Relaxed structures from a DFT study of one impact of a neutral 50 eV Kr atom on bare monoclinic HfO2(-111); incident along the normal, on a line that passes 0.80 Å from O 1.2 Å below the top and 1.59 Å from Hf 1.2 Å below the top

They can include metastable forms, forms that only their symmetry keeps from distorting, and reference structures, such as a clean host or a free molecule. Many lattices were held, and may come from another functional. Learned potentials proposed many of the starting structures, and made any amorphous part.

A slab after an impact (48 Hf and 96 O atoms), relaxed in r2SCAN with the first 27 atoms held:
144
Lattice="11.8704 0 0 -4.9449 11.0328 0 0 0 26" pbc="T T F"
O 7.925 3.174 2
O 2.319 6.852 2
O -3.286 10.529 2
O 10.59 0.416 2.448
O 4.985 4.093 2.448
O -0.62 7.771 2.448
O 4.385 0.5 2.553
O -1.22 4.177 2.553
O 5.045 7.855 2.553
O 8.164 0.628 2.949
Hf 9.442 2.306 2.904
O 2.559 4.306 2.949
Hf 3.837 5.984 2.904
O -3.046 7.983 2.949
Hf -1.768 9.662 2.904
O 1.771 1.988 3.136
O 8.036 5.665 3.136
O 2.431 9.343 3.136
Hf 3.791 2.556 3.16
Hf -1.815 6.234 3.16
Hf 4.451 9.911 3.16
Hf 6.25 0.095 3.445
Hf 0.579 0.316 3.425
Hf 0.645 3.773 3.445
Hf 6.844 3.994 3.425
Hf 6.911 7.45 3.445
Hf 1.239 7.671 3.425
O 5.819 2.088 3.936
O 6.483 9.456 3.946
O 0.217 5.776 3.957
O -0.572 2.213 4.168
O 5.688 5.879 4.17
O 0.089 9.558 4.154
O 8.563 3.036 4.515
O 2.873 6.692 4.495
O -2.695 10.41 4.496
O 3.736 2.962 5.119
O -1.852 6.622 5.138
O 4.401 10.306 5.135
O 6.653 0.178 5.505
O 1.03 3.859 5.506
O 7.303 7.538 5.5
O 6.546 3.924 5.637
O 0.241 0.283 5.725
O 0.904 7.654 5.743
O 4.22 0.418 6.146
Hf 5.491 2.042 6.053
Hf -0.124 5.715 6.071
O 4.816 7.778 6.103
Hf 6.13 9.345 6.059
Hf -0.278 2.256 6.277
O -1.386 4.112 6.274
Hf 5.973 5.85 6.329
Hf 0.381 9.627 6.269
Hf 8.513 3.497 6.508
Hf 2.907 7.192 6.47
Hf -2.675 10.875 6.472
O 4.019 5.379 6.649
O -1.546 9.062 6.603
O 9.683 1.688 6.681
Hf 8.392 0.12 6.777
Hf 2.756 3.803 6.755
Hf -2.843 7.488 6.758
O 8.169 5.534 6.995
O 1.764 1.854 7.083
O 2.445 9.216 7.094
O 7.227 1.924 7.311
O 1.594 5.632 7.329
O -3.962 9.331 7.293
O 4.318 2.697 7.59
O 5.123 10.176 7.649
O -1.065 6.618 7.675
O 6.095 4.464 8.131
O 6.243 6.921 8.089
O -0.176 2.755 8.336
O 0.446 10.049 8.338
O 8.823 3.578 8.708
O 3.198 7.323 8.661
O -2.292 11 8.677
O 8.095 0.073 8.95
O -3.09 7.421 8.916
O 2.565 3.831 8.954
Hf 7.631 5.464 9.071
Hf 1.548 1.819 9.204
Hf 2.141 9.151 9.213
Hf 4.763 3.525 9.424
O 0.262 0.284 9.478
Hf -3.572 9.439 9.472
Hf 7.652 2.065 9.62
Hf 2.062 5.755 9.613
Hf 5.116 7.379 9.625
O 5.674 1.619 9.679
Hf -1.097 6.973 9.654
O 6.354 8.979 9.748
Hf 5.231 10.697 9.655
O 0.057 5.194 9.795
O 0.9 7.58 9.76
Hf -1.189 3.525 9.855
Hf -0.523 10.981 9.857
O 4.32 5.495 10.086
O -1.506 9.007 10.215
O 9.655 1.626 10.274
O 3.251 1.716 10.429
O 6.768 3.989 10.363
O -2.374 5.335 10.409
O 3.931 9.02 10.44
O 6.788 6.581 10.62
O 0.579 2.742 10.842
O 1.266 10.179 10.806
O -3.668 9.659 11.509
O 7.549 1.994 11.736
O 4.622 3.563 11.709
O 2.058 5.847 11.714
O 5.452 10.669 11.773
Hf 5.967 5.265 11.862
O 10.252 3.318 12.008
O -0.871 10.855 11.993
O -1.375 7.078 12.101
Hf 3.582 1.864 12.44
Hf -2.145 5.196 12.435
O 4.652 6.826 12.391
Hf -1.871 9.105 12.458
Hf 9.355 1.348 12.593
Hf 4.301 8.995 12.591
O 1.705 1.164 12.819
Hf 0.465 2.905 12.812
O 7.779 4.817 12.818
O 2.297 8.453 12.784
Hf 1.223 10.291 12.763
Hf 0.876 6.908 13.044
Hf -4.623 10.492 13.13
O 3.218 10.74 13.118
O 2.44 3.464 13.287
O -0.227 5.006 13.288
Hf 3.414 5.228 13.27
Hf 6.764 2.868 13.398
O 5.422 1.34 13.453
O -0.034 8.825 13.455
O 11.196 1.393 13.584
O 5.334 4.549 13.821
O 5.826 9.239 13.813
O -3.039 9.553 13.949
O 8.398 2.291 14.175
O 2.139 6.205 14.363
